Calculated properties

P-3m1 lanthanum oxysulfide (01-11) contacted by Fm-3m platinum(111) by r²SCAN+rVV10 with HSE06 band edges (remark: this method failed a lab check: a barrier's change between two metals on one substrate) -> electron barrier 2.22 eV, hole barrier 1.86 eV
P4/nmm tungsten trioxide (001) contacted by Cmcm nickel monoboride (110) by r²SCAN+rVV10 with HSE06 band edges (remark: this method failed a lab check: a barrier's change between two metals on one substrate) -> electron barrier -0.849 eV, hole barrier 2.51 eV
Pa-3 platinum diphosphide (100) contacted by Fm-3m calcium(100) by r²SCAN+rVV10 with HSE06 band edges (remark: this method failed a lab check: a barrier's change between two metals on one substrate) -> electron barrier 1.19 eV, hole barrier 0.572 eV
I4<sub>1</sub>/amd gadolinium vanadate (110) contacted by Cmc2<sub>1</sub> molybdenum diphosphide (010) by r²SCAN+rVV10 with HSE06 band edges (remark: this method failed a lab check: a barrier's change between two metals on one substrate; 4f levels left out) -> electron barrier 0.420 eV, hole barrier 4.04 eV
Hf<sub>0.6</sub>Ti<sub>0.4</sub>O<sub>2</sub>/4H-SiC gate stack by r²SCAN with hybrid band edges (remark: a learned potential made the glass; this method failed a lab check: barrier for electrons) -> electron barrier 0.229 eV
R3m IGZO(11-20) contacted by P-6m2 tantalum nitride (10-10) by r²SCAN+rVV10 with HSE06 band edges (remark: this method failed a lab check: a barrier's change between two metals on one substrate) -> electron barrier 0.257 eV, hole barrier 2.73 eV
zirconium digermanide/cadmium sulfide (000-1) by r²SCAN with HSE06 band edges (remark: this method failed a lab check: a barrier's change between two contacts on one III–V crystal; this method failed a lab check: a barrier's change between two nitrides or other such compounds on Si or Ge) -> electron barrier 0.340 eV, hole barrier 1.82 eV
C2/m Sr2Ru3O10(110) on P-4m2 InGaSb2(100) [zincblende (110)] by r²SCAN+rVV10 with HSE06 band edges (remark: this method failed a lab check: a barrier's change between two metals on one substrate) -> electron barrier 0.257 eV, hole barrier -0.144 eV
P-31m calcium metaantimonate (10-12) contacted by I4/mmm titanium trialuminide (112) by r²SCAN+rVV10 with HSE06 band edges (remark: this method failed a lab check: a barrier's change between two metals on one substrate) -> electron barrier 0.545 eV, hole barrier 4.26 eV
hafnium diselenide monolayer in contact with hafnium(10-10) by r²SCAN+rVV10 with HSE06 band edges (remark: this method failed a lab check: a barrier's change between two contacts, against spectra) -> electron barrier 0.190 eV, hole barrier 0.946 eV
Fm-3m Au(100) on Pa-3 SrN2O6(100), fit 2 by r²SCAN+rVV10 with HSE06 band edges (remark: this method failed a lab check: a barrier's change between two metals on one substrate) -> electron barrier 1.13 eV, hole barrier 4.65 eV
P63/mmc Mg(0001) on P-3m1 HfSe2(0001) by r²SCAN+rVV10 with HSE06 band edges (remark: this method failed a lab check: a barrier's change between two metals on one substrate) -> electron barrier 0.181 eV, hole barrier 0.818 eV
P-3m1 hafnium disulfide (0001) contacted by Fd-3m LiZn(111) by r²SCAN+rVV10 with HSE06 band edges (remark: this method failed a lab check: a barrier's change between two metals on one substrate) -> electron barrier 0.223 eV, hole barrier 1.62 eV
P-4m2 CdZnTe<sub>2</sub>(100) [zincblende (110)] contacted by Pm-3m LaZn(110) by r²SCAN+rVV10 with HSE06 band edges (remark: this method failed a lab check: a barrier's change between two metals on one substrate) -> electron barrier 0.417 eV, hole barrier 1.11 eV
ytterbium/InAlP<sub>2</sub>(110) by r²SCAN with HSE06 band edges (remark: this method failed a lab check: a barrier's change between two contacts on one III–V crystal; this method failed a lab check: a barrier's change between two nitrides or other such compounds on Si or Ge) -> electron barrier 0.875 eV, hole barrier 1.36 eV
P63/mmc C(0001) on P-1 Te3SeO8(001) by r²SCAN+rVV10 with HSE06 band edges (remark: this method failed a lab check: a barrier's change between two metals on one substrate) -> electron barrier 1.45 eV, hole barrier 2.46 eV